## trigonal PbZn$_2$S$_2$Se [P3m1, #156], in the unit cell of HgZn$_2$S$_2$Se
WC results
electron effective mass: 0.76 electron masses

## rock-salt SrSe, +2.4% axial strain along [001] at fixed cross-section
GLLB-SC results
remark: doubtful
electron effective mass: 0.42 electron masses